Calculated properties

[harmonic transition-state theory on rev-vdW-DF2] the reaction Mo((CH3)3CN)2(N(CH3)2)2* + H* → Mo((CH3)3CN)2(N(CH3)2)* + HN(CH3)2* on Mo(110) precovered with 4.6 H per nm², 1.75 nm² cell (remark: this method missed its lab check on clean surfaces' barriers; the barrier may be too low, as DFT didn't follow the whole path; DFT didn't follow the whole path; may be too fast, as any rise to the separated fragments isn't counted): log10 k_fwd (s⁻¹ per site, unit coverages) at 200 °C = -3.2, log10 k_fwd (s⁻¹ per site, unit coverages) at 300 °C = -0.2, log10 k_fwd (s⁻¹ per site, unit coverages) at 400 °C = 1.9
[harmonic transition-state theory on RPBE//rev-vdW-DF2] NH3* → NH2* + H* on Ru(0001) precovered with 5.9 NH/nm², simulation cell of 1.02 nm² in the surface plane: log10 of the forward rate constant in s⁻¹ at 200 °C = 2.3, log10 of the forward rate constant in s⁻¹ at 300 °C = 4.2, log10 of the forward rate constant in s⁻¹ at 400 °C = 5.6
[harmonic transition-state theory on optB88-vdW//rev-vdW-DF2] splitting of an adsorbed H2 molecule into 2 H adatoms on F-precovered Ir(111), F coverage 13.6 nm⁻², simulation cell of 1.03 nm² in the surface plane (remark: the same calculation in rev-vdW-DF2 missed its lab check on clean surfaces' barriers): log10 of the forward rate constant in s⁻¹ at 200 °C = 9.8, log10 of the forward rate constant in s⁻¹ at 300 °C = 10.3, log10 of the forward rate constant in s⁻¹ at 400 °C = 10.7, log10 kb (s⁻¹ per site, unit coverages) at 300 °C = 10.1, log₁₀ of the reaction probability per gas-surface collision at 300 °C, without blocking by the layer = 0.0
[harmonic transition-state theory on optB88-vdW//rev-vdW-DF2] dissociation of adsorbed Al(N(CH3)2)2F into adsorbed Al(N(CH3)2)F and N(CH3)2 on Al/Rh-terminated RhAl(110) (remark: the same calculation in rev-vdW-DF2 missed its lab check on barriers): log10 of the forward rate constant in s⁻¹ at 200 °C = 5.9, log10 of the forward rate constant in s⁻¹ at 300 °C = 7.2, log10 of the forward rate constant in s⁻¹ at 400 °C = 8.2, log10 kb (s⁻¹ per site, unit coverages) at 300 °C = 9.3, log10 γ at 300 °C, γ = reaction probability per gas-surface collision = 0.0